Calculated properties

When MgAg3Ga7 (P3m1) is calculated with DFT (r2SCAN), the imaginary dielectric function ε_2 (interband only) at 3 eV is 8.1 and the imaginary dielectric function ε_2 (interband only) at 5 eV is 2.7. When monoclinic RuCu₂Ac₃O₉ (C2/m, #12) is calculated with r2SCAN+U, the mean net atomic charge of Cu from Bader analysis is 1.21 e, the mean net atomic charge of Ac from Bader analysis is 2.29 e, the mean net atomic charge of Ru from Bader analysis is 2.06 e and the mean net atomic charge of O from Bader analysis is -1.26 e. Experiment gives MoBi2O6 (Pca21) an optical gap of 2.66 eV (powder, diffuse reflectance Tauc plot). We ran hybrid DFT (HSE06) on orthorhombic MoBi₂O₆ and found that its calculated smallest direct band-gap energy E_g,dir is 3.24 eV, its calculated electronic band gap E_g with SOC included is 3.20 eV and its calculated lowest direct bandgap including spin-orbit interaction is 3.23 eV. We ran DFT (r2SCAN) on orthorhombic Zn₅Rh₃ (Cmmm, #65) and found that its mean net atomic charge of Rh from Bader analysis is -0.59 e and its mean net atomic charge of Zn from Bader analysis is 0.35 e. We ran DFT (r2SCAN) on tetragonal Pt₂EuSi₂ (I4/mmm, #139) and found that its CIELAB lightness is 77, its CIELAB a* (+ red, − green) is 5, its CIELAB b* is 19 and its CIELAB chroma is 20. We ran DFT (r2SCAN) on tetragonal CoMnMg (P4mm, #99) and found that its occupation n_3d per Mn atom is 5.8, its centre of gravity of the occupied Mn 3d states with respect to the Fermi energy is -2.22 eV, its occupation n_3d per Co atom is 8.0 and its centre of gravity of the occupied Co 3d states with respect to the Fermi energy is -1.65 eV. We ran r2SCAN shifted to the HSE06 gap on rhombohedral MnTl₃K₃O₈ (R3̄m, #166) and found that its refractive index in the long-wavelength limit is 2.13, its optical dielectric constant is 4.55, its real part of the complex refractive index at 589 nm is 2.26, its long-wavelength birefringence is 0.256, its Δn at 589 nm is 0.322 and its E_onset (direct absorption, α = 1/μm) is 2.98 eV. When Eu3Pt7B2 (R-3m) is calculated with DFT (r2SCAN), the Eu 5d contribution to N(E_F) in states per eV per Eu atom is 0.10, the Eu 4f contribution to N(E_F) in states per eV per Eu atom is 1.76, the Pt 5d contribution to N(E_F) in states per eV per Pt atom is 0.089 and the B 2p contribution to N(E_F) in states per eV per B atom is 0.096. We ran r2SCAN+U on monoclinic Cu₂PuO₁₀P₂ (C2/m, #12) and found that its mean net atomic charge of Cu from Bader analysis is 1.32 e, its mean net atomic charge of Pu from Bader analysis is 2.85 e, its mean net atomic charge of P from Bader analysis is 3.89 e and its mean net atomic charge of O from Bader analysis is -1.33 e. We ran DFT (r2SCAN) on tetragonal AlPt₃Sr₂Si₄ (P4̄m2, #115) and found that its C11 is 190 GPa, its C12 is 63.3 GPa, its C13 is 91.9 GPa, its C33 is 189 GPa, its C44 is 58.3 GPa and its C66 is 33.9 GPa. We ran r2SCAN+U on monoclinic V₃TiO₉ (Cc, #9) and found that its onset of opposite-spin states below the top of the valence band is 2.25 eV and its opposite-spin conduction band edge above the CBM is 0.28 eV. When triclinic C₃₂H₃₂Br₂N₄Pd (P1̄, #2) is calculated with r2SCAN+rVV10, the occupation n_2p per C atom is 2.8, the normalized first moment of the occupied C 2p projected density of states about the VBM is -4.99 eV, the occupation n_4p per Br atom is 5.5 and the normalized first moment of the occupied Br 4p projected density of states about the VBM is -1.54 eV.